DFT results

## α-Sr2VO4 [I4/mmm], (001) surface, 18.9 Å film
r²SCAN+rVV10 results
electron work function: 2.01 eV

## hexagonal titanium zinc nitride (Ti₃ZnN) [P6₃/mmc], (10-10) surface, 4.9 Å film
DFT-LDA results
electron work function: 4.27 eV

## orthorhombic Ta-Co compound Ta₅Co [Cmmm], (010) surface, 13.3 Å film
HSE results
electron work function: 4.76 eV

## tetragonal titanium vanadium carbide (TiVC) [I-42d], (110) surface, 4.8 Å film
WC results
remark: doubtful: the cells may be in different spin or electronic states, so their differences needn't come from the stated change
electron work function: 2.31 eV

## tetragonal niobium molybdenum chromium carbide (NbMoCr₂C₂) [P4mm], (110) surface, 8.6 Å film
r²SCAN results
electron work function: 4.56 eV

## trigonal hafnium nickel arsenide (HfNi₂As₂) [P-3m1], (11-20) surface, 7.9 Å film
GGA-PBEsol results
electron work function: 4.60 eV

## B1 yttrium monosulfide, (001) surface, 13.6 Å film
r²SCAN results
remark: doubtful
electron work function: 2.37 eV

## orthorhombic Ti-Rh compound Ti₂Rh [Cmcm], (001) surface, 4.3 Å film
r²SCAN results
electron work function: 4.17 eV

## tetragonal Sc-Ru-Pd compound Sc₂RuPd [P4/mmm], (110) surface, 6.8 Å film
r²SCAN+SOC results
electron work function: 4.07 eV

## orthorhombic nickel monoboride [Pnma], (010) surface, 8.9 Å film
r²SCAN results
electron work function: 5.39 eV

## orthorhombic Ca-Ir-In compound CaIrIn₄ [Pmma], (001) surface, 14.9 Å film
r²SCAN results
electron work function: 3.49 eV

## monoclinic zirconium sulfide (Zr₂S₃) [C2/m], (010) surface, 10.7 Å film
BEEF-vdW results
electron work function: 4.37 eV